r²SCAN+D3(BJ) run on WMoSe4 [C2/m] finished: unit-cell parameter a = 26.69 angstrom, b-axis length = 3.301 angstrom, c-axis length = 5.719 angstrom, D_calc = 8.039 g/cm³, average nearest-neighbor distance = 2.526 angstrom, interaxial angle β in the conventional cell = 102.4 degrees